Calculated properties

[HSE06 on r²SCAN geometries] amorphous InGaZnO4 of low density (5.24 g/cm³), O atom (bonded to 2 In and 1 Zn; 3.93 Å from the defect) at interstitial H (charge -1; as H on metal; nearest metals In at 1.9 Å, In at 2.1 Å, Ga at 3.1 Å, Zn at 3.3 Å and Zn at 3.5 Å) (remark: such values missed their lab check; a learned potential made the glass; usually not the lowest form at this charge): ¹⁷O NMR quadrupolar coupling parameter C_Q = 6.38 MHz